With r2SCAN on HSE06 geometries, we obtain for Ga on Si's site next to Ti on Si's site in 4H-SiC (space group P63mc) (4H polytype, charge 0, spin 1/2, on the hexagonal site of Si and the quasi-cubic site of Si, about Cs symmetry, nucleus: C with 4 Si at 1.89 to 1.90 Å, 3.0 Å from the atom with the most spin, mean of 2 alike) (remark: probably depends on the cell's size; in a test radical the isotropic part was over 25% off the all-electron value) an isotropic ¹³C hyperfine coupling a of 11.5 MHz and an axial ¹³C hyperfine coupling b (A∥ = a + 2b) of 7.66 MHz. Calculations on Y on C's site in C (space group Fd-3m) (charge 0, spin 1/2, about Cs symmetry, nucleus: C with 3 C at 1.46 to 1.50 Å and 1 Y at 1.94 Å, with the most spin, mean of 2 alike) with r2SCAN on HSE06 geometries (remark: in a test radical the isotropic part was over 25% off the all-electron value) yield an isotropic ¹³C hyperfine coupling a of 63.3 MHz and an axial ¹³C hyperfine coupling b (A∥ = a + 2b) of 41.1 MHz.